Computed values

Crystal  Case  Functional  Remark  Result
interstitial C near the interface of HfO2/SiO2 on Si(001) (model 2)  0.1 Å into the amorphous SiO2 from interface 3, the second interface of SiO2 with HfO2, bonded to 2 O + 1 Si at charge +2, bonded to 1 Hf + 1 O + 1 Si at charge -1  DFT (r2SCAN)  one site in one model; includes a wider rearrangement of the stack; not converged with the cell's size; the same calculation in HSE06 missed its lab check  Fermi energy relative to the Si VBM at which charge states +2 and 0 are equally stable 0.28 eV
near-interface O interstitial in HfO$_2$/Si(001)  0.7 Å into the Si from interface 1, the upper (001) face of Si against HfO2, bonded to 2 Si at charge 0, bonded to 1 Hf + 2 Si at charge -2  HISS  one site in one model; one charge is only metastable; the same calculation in HSE06 missed its lab check  Fermi energy relative to the Si VBM at which charge states 0 and -2 are equally stable 1.79 eV
interstitial H near the interface of ZrO2/SiO2 on Si(001)  2.7 Å into the amorphous SiO2 from interface 3, the second interface of SiO2 with ZrO2, bonded to 1 O at charge +1, bonded to 1 Si at charge -1  HISS  one site in one model; the same calculation in HSE06 missed its lab check  Fermi energy relative to the Si VBM at which charge states +1 and -1 are equally stable 0.94 eV
Si monovacancy near the interface between SiO$_2$ and Si(111)  site with 4 bonded Si neighbours, 4.9 Å into Si from interface 1  TASK  one site in one model; one charge is only metastable; a nearby site is lower; a lower state of another sort isn't counted; the same calculation in HSE06 missed its lab check  Fermi energy relative to the Si VBM at which charge states +2 and +1 are equally stable -0.45 eV; Fermi energy relative to the Si VBM at which charge states +1 and 0 are equally stable -0.24 eV
substitutional S on the Si site with added H near the Si$_3$N$_4$/Si(001) interface  distance from interface 1 into the Si: 3.3 Å  HISS  one site in one model; includes a wider rearrangement of the stack; the same calculation in HSE06 missed its lab check  Fermi energy relative to the Si VBM at which charge states +1 and 0 are equally stable 0.78 eV; Fermi energy relative to the Si VBM at which charge states 0 and -1 are equally stable 1.25 eV
Si monovacancy near the interface between Si$_4$O$_5$N$_2$ and Si(001)  site with 4 bonded Si neighbours, 7.7 Å into Si from interface 1  TASK  one site in one model; one charge is only metastable; a nearby site is lower; a lower state of another sort isn't counted; a broken-symmetry spin state; the same calculation in HSE06 missed its lab check  Fermi energy relative to the Si VBM at which charge states +1 and 0 are equally stable -0.18 eV
Si monovacancy near the interface between Al$_2$O$_3$ and Si(001)  on the Si side, 8.6 Å from interface 1 (Al$_2$O$_3$ on the top (001) face of Si), site with 4 Si nearest neighbors  HISS  one site in one model; one charge is only metastable; a nearby site is lower; a lower state of another sort isn't counted; the same calculation in HSE06 missed its lab check  Fermi energy relative to the Si VBM at which charge states +2 and +1 are equally stable -0.18 eV
O_i near the interfaces of Hf$_{0.5}$Zr$_{0.5}$O$_2$ with a SiO$_2$ interlayer on Si(001)  1.5 Å into the amorphous SiO2 from interface 3, the second interface of SiO2 with Hf0.5Zr0.5O2, bonded to 1 O + 1 Si at charge 0, bonded to 2 Si at charge -2  hybrid DFT (HSE06)  one site in one model; one charge is only metastable; not converged with the cell's size; this method missed its lab check  Fermi energy relative to the Si VBM at which charge states 0 and -2 are equally stable -0.76 eV; CTL (0/-2) depth below the Si CBM 1.88 eV; E(0/-2) − E$_V$, with E$_V$ of amorphous Hf$_{0.5}$Zr$_{0.5}$O$_2$ 2.53 eV; thermodynamic transition level (0/-2), energy below the conduction band minimum of amorphous Hf$_{0.5}$Zr$_{0.5}$O$_2$ 2.78 eV; E(0/-2) − E$_V$, with E$_V$ of amorphous SiO$_2$ 3.08 eV; thermodynamic transition level (0/-2), energy below the conduction band minimum of amorphous SiO$_2$ 4.39 eV
Si monovacancy near the interface between Si$_2$N$_2$O and Si(001)  site with 4 bonded Si neighbours, 3.5 Å into Si from interface 1  DFT (r2SCAN)  one site in one model; a nearby site is lower; a lower state of another sort isn't counted; a broken-symmetry spin state; the same calculation in HSE06 missed its lab check  Fermi energy relative to the Si VBM at which charge states 0 and -1 are equally stable 0.53 eV